amorphous InGaZnO4, Zn atom (neighbours O at 2.04, 2.06, 2.14 and 2.25 Å; H at 1.80 Å; nearest metal Zn at 2.74 Å; 1.8 Å from the defect) at an O vacancy holding one H (charge +1; as H on metal; the missing O was bonded to 1 In and 3 Zn; nearest metals Zn at 1.9 Å, Zn at 2.0 Å, In at 2.0 Å, Zn at 2.8 Å and Zn at 3.3 Å)
functional: HSE06 on r2SCAN geometries
remark: such values missed their lab check; a learned potential made the glass; includes a lasting rearrangement of the glass; the sign means little, as η is near 1
quadrupole coupling C_Q of ⁶⁷Zn: 18.1 MHz
field-gradient asymmetry η: 0.90